crystal; space group; case; functional; result
PtTl; P6/mmm; -; r2SCAN meta-GGA; "shear modulus 39 GPa; Young's modulus of elasticity 105 GPa"
Y3Zr2InSn2; Cmcm; -; r2SCAN meta-GGA; "ρ_calc 6.33 g/cm3; energy relative to competing phases 23 meV atom⁻¹; atomization energy per atom 4.75 eV/atom; density of states at the Fermi level 0.41 per eV per atom"
Ca2 Cl1 K1 Sb2 Te2 Y2 Zr1; P4/nmm, no. 129; -; DFT-LDA; "ρ_calc 5.05 g/cm3; energy relative to competing phases 47 meV atom⁻¹; density of states at the Fermi level 0.35 per eV per atom"
Be3 Si1 W2; Cmcm, no. 63; (110) surface plane; r2SCAN meta-GGA; work function 4.88 eV
Au2 Os2 Ta1 Ti2; I4/mmm, no. 139; (001) surface plane; r2SCAN meta-GGA; surface energy per unit area 1.41 J/m2
Cu2 Ni1 Ti1; Pmmn, no. 59; -; r2SCAN meta-GGA; "shear modulus 57 GPa; Young's modulus of elasticity 154 GPa"
Bi3Se4; R-3m; -; r²SCAN+rVV10; "γ (most stable face and termination) 0.15 J/m2; work function Φ for the most stable facet and termination 4.69 eV"
B32 F3 Mg8 Sc24; P3m1, no. 156; -; r2SCAN meta-GGA; volume 13.1 Å³/atom